First-principles data

| compound | case | method | remark | log10 of the rate constant from the adsorbed state in s⁻¹ at 250 °C |
|---|---|---|---|---|
| amorphous SiO2 with 4.1 OH per nm² | reaction [C2H2N3]* + Hf(NMe2)4 → NMe2* + [C2H2N3]Hf(NMe2)3 (Hf(NMe2)4 = tetrakis(dimethylamido)hafnium) at a full inhibitor layer of 1,2,4-triazole (bound by triazole + OH* → C2H2N3* + H2O; 3.4 per nm²), less one molecule per cell,, 1.45 nm² cell, gas at 10 Pa | transition-state theory on HSE06-D3(BJ)//r²SCAN+rVV10 | not checked against measurements; one patch of a glass that a learned potential made; the slab has a lower form; with estimated vibrations | 9.1 |
| a-Al2O3 with a surface OH coverage of 7.2 per nm² | reaction HBpin → B(pin)* + H* (HBpin = pinacolborane), at a gas pressure of 10 Pa, in a 1.11 nm² simulation cell | transition-state theory on rev-vdW-DF2//r²SCAN+rVV10 | this method missed its lab check on sticking probabilities; includes a surface proton's move; one patch of a glass that a learned potential made; the slab has a lower form; with estimated vibrations | 5.8 |
| amorphous Si3N4 with 4.3 NH2 and 4.3 NH per nm², carrying the product of Ru(chd)(CO)3 → Ru(chd)(CO)2* + CO | reaction Ru(chd)(CO)2* + H2 → Ru(chd)(CO)(H2)* + CO (with the co-reactant's H-H bond parted), 1.16 nm² cell, gas at 10 Pa | transition-state theory on optB88-vdW//r²SCAN+rVV10 | not checked against measurements; a lower path may exist; its edge-sharing tetrahedra may be unusually reactive; one patch of a glass that a learned potential made; the slab has a lower form; with estimated vibrations | -4.6 |
| bare Ru(0001) surface | reaction Ru(dmpd)2 → C14H21Ru* + H* (by C-H scission; Ru(dmpd)2 = bis(2,4-dimethylpentadienyl)ruthenium), at a gas pressure of 10 Pa, in a 1.01 nm² simulation cell | transition-state theory on optB88-vdW//r²SCAN+rVV10 | r2SCAN+rVV10 missed its lab check on sticking probabilities; crowded by its periodic images; the adsorbed molecule has a nearly broken bond | 12.8 |
| a-HfO2 with a surface OH coverage of 6.7 per nm² | reaction O-H* + Ru(EtCp)2 → O-Ru(EtCp)* + EtCpH (Ru(EtCp)2 = bis(ethylcyclopentadienyl)ruthenium) at a full inhibitor layer of ethanol (bound by EtOH + OH* → C2H5O* + H2O; 5.9 per nm²), at a gas pressure of 10 Pa, in a 1.19 nm² simulation cell | transition-state theory on ωB97M-V//r²SCAN+rVV10 | not checked against measurements; from a constrained structure, not a true saddle; one patch of a glass that a learned potential made; with estimated vibrations | -54.9 |
| bare W(110) surface | reaction Mo(NtBu)2(NMe2)2 → Mo(NtBu)2(NMe2)* + NMe2* (Mo(NtBu)2(NMe2)2 = bis(tert-butylimido)bis(dimethylamido)molybdenum) at a full inhibitor layer of aniline (bound by aniline → C6H6N* + ½ H2; 2.0 per nm²), at a gas pressure of 10 Pa, in a 1.48 nm² simulation cell | transition-state theory on rev-vdW-DF2//r²SCAN+rVV10 | not checked against measurements; an unconfirmed saddle; with estimated vibrations | -1.5 |